Within HSE06 on r²SCAN geometries, an In atom (bonded to 4 O at 2.05 to 2.10 Å) in low-density amorphous InGaZnO₄ (4.75 g/cm³) (defect-free, melt-quenched sample 8) (remark: such values missed their lab check, which had only other elements; a learned potential made the glass; the sign means little, as η is near 1) is found to have a nuclear quadrupole interaction constant C_Q(¹¹⁵In) of 138 MHz.
An In atom (bonded to 5 O at 2.04 to 2.15 Å) in amorphous oxide with a metal composition of In:Ga:Zn = 2:2:1 (defect-free, melt-quenched sample 8) was studied in LAK on r²SCAN geometries (remark: such values missed their lab check, which had only other elements; a learned potential made the glass), where its nuclear quadrupole interaction constant C_Q(¹¹⁵In) equals 145 MHz.
Within r²SCAN, an In atom (with a share of the trapped electrons; neighbours O at 2.12, 2.12, 2.14 and 2.20 Å; nearest metal In at 3.04 Å; 2.75 Å from the defect) at interstitial H (charge -1; as a hydroxyl; nearest metals In at 2.6 Å, In at 2.7 Å, In at 2.8 Å, In at 2.9 Å and In at 2.9 Å) in In₂O₃ in the amorphous state (remark: such values missed their lab check, which had only other elements; a learned potential made the glass; it may ionize in a larger cell; metals trap two of the electrons, and in HSE06 such forms are almost never as stable as charge +1; includes a lasting rearrangement of the glass; the sign means little, as η is near 1) is found to have a nuclear quadrupole interaction constant C_Q(¹¹⁵In) of -121 MHz and a quadrupolar asymmetry parameter η_Q of 0.99.
An In atom (bonded to 6 O; 3.71 Å from the defect) at an O vacancy (charge 0; the missing O was bonded to 2 In, 1 Ga and 1 Zn; nearest metals In at 1.4 Å, Ga at 1.7 Å, Zn at 2.5 Å, In at 2.5 Å and In at 3.7 Å) in amorphous oxide with a metal composition of In:Ga:Zn = 3:1:1 was studied in HSE06 on r²SCAN geometries (remark: such values missed their lab check, which had only other elements; a learned potential made the glass), where its nuclear quadrupole interaction constant C_Q(¹¹⁵In) equals -221 MHz.
An In atom (neighbours O at 2.12, 2.13, 2.15 and 2.22 Å; H at 1.87 Å; nearest metal In at 3.10 Å; 1.87 Å from the defect) at an O vacancy holding one H (charge +1; as H on metal; the missing O was bonded to 2 In and 1 Zn; nearest metals In at 2.0 Å, Zn at 2.1 Å, In at 2.1 Å, Ga at 3.5 Å and In at 3.5 Å) in amorphous oxide with a metal composition of In:Ga:Zn = 4:2:3 was studied in HSE06 on r²SCAN geometries (remark: such values missed their lab check, which had only other elements; a learned potential made the glass), where its nuclear quadrupole interaction constant C_Q(¹¹⁵In) equals 165 MHz and its quadrupolar asymmetry parameter η_Q equals 0.66.
Within r²SCAN, an In atom (bonded to 6 O; to 5 O without the defect; 3.75 Å from the defect) at an O vacancy (charge 0; the missing O was bonded to 3 In; nearest metals In at 1.3 Å, In at 2.2 Å, In at 3.0 Å, Zn at 3.3 Å and In at 3.3 Å) in amorphous oxide with a metal composition of In:Ga:Zn = 5:1:6 (remark: such values missed their lab check, which had only other elements; a learned potential made the glass; includes a lasting rearrangement of the glass) is found to have a nuclear quadrupole interaction constant C_Q(¹¹⁵In) of 195 MHz and a quadrupolar asymmetry parameter η_Q of 0.27.
Within LAK on r²SCAN geometries, an In atom (bonded to 6 O at 2.12 to 2.41 Å) in amorphous InZnO_x (In/Zn = 2/1) (defect-free, melt-quenched sample 1) (remark: such values missed their lab check, which had only other elements; a learned potential made the glass) is found to have a nuclear quadrupole interaction constant C_Q(¹¹⁵In) of -192 MHz.
An In atom (bonded to 5 O; 3.89 Å from the defect) at interstitial H (charge +1; as a hydroxyl; nearest metals Ga at 2.4 Å, In at 2.6 Å, In at 2.9 Å, In at 3.1 Å and In at 3.3 Å) in amorphous oxide with a metal composition of In:Ga:Zn = 10:1:1 was studied in r²SCAN (remark: such values missed their lab check, which had only other elements; a learned potential made the glass; includes a lasting rearrangement of the glass), where its nuclear quadrupole interaction constant C_Q(¹¹⁵In) equals -155 MHz and its quadrupolar asymmetry parameter η_Q equals 0.48.